First-principles data

At the WC level, a sheet of CdSeMoO6 (-3% biaxial strain in its plane) shows an average electron effective mass of 1.29 m_0.
According to PBE, NiCoB₂ [#11] (remark: doubtful: it includes the strain energy of another functional's geometry) has a formation enthalpy of -0.3 eV atom⁻¹.
According to r2SCAN+D3(BJ), NaHZr₂O₅ [#8] (using the NaHTi₂O₅ cell parameters) has a mean nearest-neighbour (NN) spacing of 1.742 Å and a ⟨d⟩ from the Zr site to its 4 NNs of 1.961 Å.
According to MACE-MPA-0 (machine-learned potential), Li4Mg2PbSn [R-3m] (+3% uniaxial strain along [0001]) has a strain energy Es of 3.533 meV/atom and a σ (uniaxial, tension positive) of 1.877 GPa.
At the PBEsol level, La₂InAl₂Sb [#44] (-2% (001) biaxial strain) shows a calculated E_gap of 0.0 eV.
According to LDA, Co₃Ni₂Si₁₀ [#166] (-1.5% (112̄0) biaxial strain) has a cell volume per atom of 12 Å^3/atom.
At the PBE+U level, CuGaOTe [P3m1] (at 1.5 GPa) shows a cell volume per atom of 19 Å^3/atom.
According to PBE, SnSiN₂O [#9] has a ⟨d⟩ from the Sn site to its 4 NNs of 2.029 Å.